Calculated properties

compound, space group, system, method, remark, result
TaW4Mo3, Pmmm, "Re dopant on a Mo site (site 1 of 2), 1 out of 12", DFT-PBEsol, -, DOS within ~0.4 eV of E_F 0.472 states/eV per atom
TeSe2, C2, "atomically thin sheet, 5L", HSE06+D3, doubtful, hole effective mass m_h* harmonically averaged over directions 0.438 m_e